1. amorphous SiO2 with 4.1 OH per nm², etch step (*O)3SiF + Cl2(g) → (*O)2SiClF + *OCl (Cl2 breaking the Si-O back bond), at the Si that starts bonded to F at 1.59, O at 1.60, O at 1.63 and O at 1.63 Å, whose 1.63 Å bond breaks, 1.45 nm² cell: HSE06-D3(BJ)//r2SCAN+rVV10 (remark: its electronic state is in doubt; one patch of a glass that a learned potential made; one site of one small amorphous model; the reference surface relaxed to a lower form; the surface is metastable, as it has a lower form) theoretical thin-slab bandgap (transition state, surface states included) 2.51 eV
2. Ge(100)-(2×1), with one H on each dimer atom, etch step (*Ge)2(*GeH)Ge• + Br2(g) → (*Ge)2(*GeH)GeBr + Br(g) (the dangling bond taking Br from Br2), 1.28 nm² cell: HSE06-D3(BJ)//r2SCAN+rVV10 (remark: its k-points omit Γ, so the gap may be too wide) theoretical E_g of the thin slab before reaction, surface states included 1.09 eV, vacuum-referenced highest occupied eigenvalue of the slab prior to the step -5.11 eV, lowest unoccupied level of the slab relative to the vacuum level before reaction -4.02 eV